Simulation summary

1. Ca2Pd4As3Sb (space group P-4m2), on the lattice of Ba2Pd4As3Sb: hybrid DFT (HSE06) density of states N(E) averaged over approximately E$_F$ ± 0.2 eV 0.402 states/eV per atom
2. Ti$_2$Ta$_3$V$_3$ (space group Immm): PET-OMat-S (machine-learned potential) atomic volume 16 Å³ per atom
3. Cs$_4$KCuO$_2$Te (space group P4/mmm): hybrid DFT (HSE06) calculated smallest valence-to-conduction band gap at the same k-point 2.035 eV
4. Ga$_2$BiO$_5$ (space group C2/c): DFT (r2SCAN) formation enthalpy -1.6 eV per atom